| compound | space group | system | method | remark | ΔH_f [eV per atom] | measured |
|---|---|---|---|---|---|---|
| LiInO2 | R-3m, rhombohedral | - | MACE-MPA-0 (machine-learned potential) | - | -1.84 | - |
| Ge2SbGaTe5 | P3m1, trigonal | - | r²SCAN+rVV10 | doubtful: it includes the strain energy of another functional's geometry | -0.10 | - |
| Ru2Si | Pnma, orthorhombic | - | DFT (PBE) | doubtful: it includes the strain energy of another functional's geometry | -0.36 | - |
| pyrite-type PdSe2 | - | - | RPBE | doubtful: it includes the strain energy of another functional's geometry | -0.09 | - |
| ordered Na0.5Li0.5Cl | R-3m, rhombohedral | - | PET-OMAD-S (machine-learned potential) | - | -1.84 | - |
| ordered Ga0.4In0.6As | R3m, rhombohedral | - | r2SCAN meta-GGA | - | -0.38 | - |
| Hf4C3N | Pm-3m, cubic | - | SevenNet-0 (machine-learned potential) | - | -1.24 | - |
| MgCoO2 | Pmn21, orthorhombic | - | r2SCAN meta-GGA | not the ground state; doubtful: it includes the strain energy of another functional's geometry | -1.96 | - |
| CsRbTeBr6 | F-43m, cubic | - | DFT (PBE) | - | -1.18 | - |
| pyrite-type SnO2 | Pa-3 | - | DFT (PBE) | - | -1.54 | SnO2 (tetragonal, P42/mnm): formation enthalpy -581 kJ/mol (293 K) |
| Sb2S3 | Pnma, orthorhombic | nanosheet, thickness 1 layer | DFT (PBE) | doubtful: it includes the strain energy of another functional's geometry | -0.19 | - |
| ordered Mg0.5Cd0.5Se | I-42d, tetragonal | - | DFT (PBEsol) | - | -0.89 | - |
| TiSiGe | F222, orthorhombic | - | DFT (PBE) | - | -0.46 | - |
| ordered InTe0.5Se0.5 | Cm, monoclinic | - | PBE+D3(BJ) | - | -0.37 | - |
| ordered Ga0.6Al0.4P | Cm, monoclinic | - | DFT-LDA | - | -0.48 | - |
| Co3NiHfZrSi4 | P2 | - | MACE-MPA-0 (machine-learned potential) | - | -0.79 | - |